DFT results

[DFT-r2SCAN] YFe2Co2B [Cmm2, no. 35]: average Bader volume of Y = 14.2 Å3, average Bader volume of Fe = 13.5 Å3, average Bader volume of Co = 13.3 Å3, average Bader volume of B = 9.2 Å3
[r2SCAN+rVV10] Fr2PbI2Cl2 [I4/mmm, no. 139]: average Bader volume of Fr = 45.4 Å3, average Bader volume of Pb = 23.9 Å3, average Bader volume of I = 59.4 Å3, average Bader volume of Cl = 32.9 Å3
[DFT-r2SCAN] Sr2Cu6GaAl [R-3m, no. 166]: average Bader volume of Sr = 20.5 Å3, average Bader volume of Cu = 19.7 Å3, average Bader volume of Ga = 18.1 Å3, average Bader volume of Al = 13.8 Å3
[DFT-r2SCAN] L21 LaCu2In: average Bader volume of La = 21.0 Å3, average Bader volume of Cu = 18.1 Å3, average Bader volume of In = 23.2 Å3
[DFT-r2SCAN] HfCuSi [I4/mmm]: average Bader volume of Hf = 14.4 Å3, average Bader volume of Cu = 12.6 Å3, average Bader volume of Si = 18.3 Å3
[DFT-r2SCAN] Li2AcInS4 [I-42m, no. 121]: average Bader volume of Li = 3.9 Å3, average Bader volume of In = 16.8 Å3, average Bader volume of Ac = 24.9 Å3, average Bader volume of S = 32.2 Å3
[r2SCAN+U] Yb2Cu(SO4)2(TeO3)2 [P-1, no. 2]: average Bader volume of Yb = 12.2 Å3, average Bader volume of Cu = 9.1 Å3, average Bader volume of Te = 19.9 Å3, average Bader volume of S = 3.5 Å3, average Bader volume of O = 15.3 Å3
[DFT-r2SCAN] TiPtZn [Cmcm]: average Bader volume of Ti = 9.8 Å3, average Bader volume of Pt = 23.2 Å3, average Bader volume of Zn = 13.1 Å3
[DFT-r2SCAN] Zr5CoRu4 [P4/mmm]: average Bader volume of Zr = 13.4 Å3, average Bader volume of Co = 18.4 Å3, average Bader volume of Ru = 21.7 Å3
[DFT-r2SCAN] ScPd2Ge3 [I4/mmm, no. 139]: average Bader volume of Sc = 12.5 Å3, average Bader volume of Pd = 19.8 Å3, average Bader volume of Ge = 18.1 Å3
[DFT-r2SCAN] TaV6Mo2 [C2/m, no. 12]: average Bader volume of Ta = 17.2 Å3, average Bader volume of V = 12.5 Å3, average Bader volume of Mo = 18.5 Å3
[DFT-r2SCAN] BaRh2Al5 [Immm, no. 71]: average Bader volume of Ba = 26.4 Å3, average Bader volume of Rh = 36.5 Å3, average Bader volume of Al = 12.0 Å3
[r2SCAN+U] Ba2NiIr3O12 [C2/m, no. 12]: average Bader volume of Ba = 26.4 Å3, average Bader volume of Ni = 6.8 Å3, average Bader volume of Ir = 10.9 Å3, average Bader volume of O = 12.2 Å3
[DFT-r2SCAN] PbBiVO5 [C2/m, no. 12]: average Bader volume of Pb = 21.1 Å3, average Bader volume of Bi = 19.1 Å3, average Bader volume of V = 7.5 Å3, average Bader volume of O = 14.8 Å3
[DFT-r2SCAN] barium tellurite (BaTeO3) [Pnma, no. 62]: average Bader volume of Ba = 24.4 Å3, average Bader volume of Te = 20.9 Å3, average Bader volume of O = 16.4 Å3
[DFT-r2SCAN] Rb3LaAc2O6 [C2/m, no. 12]: average Bader volume of Rb = 26.2 Å3, average Bader volume of La = 19.7 Å3, average Bader volume of Ac = 22.8 Å3, average Bader volume of O = 17.7 Å3
[DFT-r2SCAN] Ti6IrSb [Pm-3, no. 200]: average Bader volume of Ti = 12.7 Å3, average Bader volume of Ir = 29.1 Å3, average Bader volume of Sb = 27.3 Å3
[r2SCAN+rVV10] K2Tl2HgBr6 [C2/m, no. 12]: average Bader volume of K = 21.7 Å3, average Bader volume of Tl = 33.2 Å3, average Bader volume of Hg = 21.6 Å3, average Bader volume of Br = 40.2 Å3
[DFT-r2SCAN] Ca4UN4 [C2/m]: average Bader volume of Ca = 14.2 Å3, average Bader volume of U = 16.6 Å3, average Bader volume of N = 17.6 Å3
[r2SCAN+U] SrCo2F6 [P-31m, no. 162]: average Bader volume of Sr = 17.6 Å3, average Bader volume of Co = 9.2 Å3, average Bader volume of F = 15.5 Å3
[DFT-r2SCAN] Ba2Cu3AlGe4 [P-4m2, no. 115]: average Bader volume of Ba = 24.5 Å3, average Bader volume of Cu = 16.3 Å3, average Bader volume of Al = 10.5 Å3, average Bader volume of Ge = 24.0 Å3
[DFT-r2SCAN] Zr4Ru7Si6 [Im-3m]: average Bader volume of Zr = 12.6 Å3, average Bader volume of Ru = 17.2 Å3, average Bader volume of Si = 14.6 Å3
[r2SCAN+U] CaEuFeSbO6 [Pm, no. 6]: average Bader volume of Ca = 12.0 Å3, average Bader volume of Eu = 16.1 Å3, average Bader volume of Fe = 8.1 Å3, average Bader volume of Sb = 8.7 Å3, average Bader volume of O = 12.9 Å3
[DFT-r2SCAN] KSrPd4 [F-43m, no. 216]: average Bader volume of K = 16.6 Å3, average Bader volume of Sr = 18.0 Å3, average Bader volume of Pd = 21.3 Å3